{"compound": "K₂NaSbS₂Se₂", "space_group": "Fmm2, No. 42", "method": "DFT-PBEsol", "remark": "doubtful: the cell and its end members may not have kept one structure", "energy of mixing from Na3SbS2Se2 and K3SbS2Se2 in the Fmm2 structure [meV/atom]": -1.973}